First-principles data

TiTeSe₂O₈ (Aem2); r²SCAN+rVV10; mass per unit volume 5.21 g/cm^3; cohesive energy of the solid 4.34 eV per atom
potassium zinc hydride (KZnH₃) (Pnma); r2SCAN; mass per unit volume 2.30 g/cm^3; energy above the convex hull of competing phases -2 meV atom⁻¹; cohesive energy of the solid 2.10 eV per atom
zirconium niobium germanide (ZrNb₃Ge₂) (I4mm); PBEsol; mass per unit volume 8.15 g/cm^3; electronic density of states at the Fermi level N(EF) 0.46 per eV per atom
Hf₃SiN (Cmcm); r2SCAN; mass per unit volume 12.13 g/cm^3; energy above the convex hull of competing phases -6 meV atom⁻¹; cohesive energy of the solid 6.96 eV per atom; electronic density of states at the Fermi level N(EF) 0.40 per eV per atom
layered lithium niobite; r2SCAN; mass per unit volume 5.75 g/cm^3; energy above the convex hull of competing phases -117 meV atom⁻¹; cohesive energy of the solid 6.02 eV per atom
tantalum tungsten boride (TaWB) (Ima2); PBEsol; mass per unit volume 16.35 g/cm^3; energy above the convex hull of competing phases 130 meV atom⁻¹; electronic density of states at the Fermi level N(EF) 0.25 per eV per atom
copper technetium oxide (CuTcO₄) (I4̄); r²SCAN+U; mass per unit volume 3.07 g/cm^3; energy above the convex hull of competing phases 34 meV atom⁻¹
AgBi(CO3)2 (R3m); rev-vdW-DF2; mass per unit volume 6.06 g/cm^3; energy above the convex hull of competing phases 52 meV atom⁻¹